Computed values

According to GGA-PBEsol, ordered In0.5Ga0.5S in #31 has a formation energy of -0.57 eV per atom.

According to PET-OMAD-S (machine-learned potential), the (11-20) surface of CdZnSe2 in R3m (6.2 Å film) has a surface energy of 0.36 J/m².

At the GGA-PBE level, ZrCoH3(100) in #63 (7.1 Å thick layer) shows a surface energy of 1.72 J/m².

According to LDA, ordered FeSe0.5Te0.5(100) in #59 (3.9 Å thick layer) has a net magnetic moment of 0.46 μB per atom.

At the HSE06@PBE level, ordered Cd0.5Zn0.5Te(110) in #122 (6.7 Å thick layer) shows a calculated band gap of 2.28 eV.

At the HSE06@PBE level, Hf3ZrSe8 in C2/m shows a calculated band gap of 1.21 eV.

According to GGA-PBE, the (010) surface of W2Mo in Fmmm (4.5 Å film) has a density of states within about 0.2 eV of the Fermi level of 0.965 states/eV per atom.

At the GGA-PBE level, L12 Ni3Fe in #221 shows a net magnetic moment of 1.19 μB per atom. As measured, it has a saturation moment per atom of 1.2 μB (Cu3Au type, 0 K, ordered state).

According to LDA, In3PAsSb(100) in #44 (8.7 Å thick layer) has an electron affinity of 4.35 eV.

According to PBE+D3(BJ), ZrS2 in #194 has a lattice constant a of 3.536 Å, a lattice constant c of 11.89 Å, a density of 4.006 g/cm³, a mean distance to the nearest neighbour of 2.572 Å and a mean spacing of the layers of 5.945 Å. In experiments on ZrS2 (hexagonal, P-3m1), the density is 3.87 g/cm³.

At the r²SCAN level, ordered GaP0.4As0.6(100) in #44 (7.9 Å thick layer) shows an ionization potential of 5.36 eV.

According to HSE06@PBE, ordered CsBr0.5Cl0.5(11-20) in #166 (10.0 Å thick layer) has a calculated smallest direct gap of 5.102 eV.

According to B3LYP, ordered K0.75Rb0.25H in #221 has a calculated band gap of 4.67 eV.

At the LAK level, ordered In0.25Ga0.25Al0.5Sb(010) in #8 (8.8 Å thick layer) shows an ionization potential of 4.87 eV.

According to GGA-PBE, the (001) surface of rock-salt ScP in Fm-3m (8.0 Å film) has a density of states within about 0.2 eV of the Fermi level of 0.111 states/eV per atom.

At the RPBE level, a neutral missing C atom (site 3 of 6) in ZrSiC2 in #156 (36-atom supercell) (remark: doubtful: the moment doesn't fit the electron count, so bands are partly filled on this k-mesh) shows a net spin moment of the cell of 1.552 μB and a largest spin moment on one atom of 0.139 μB.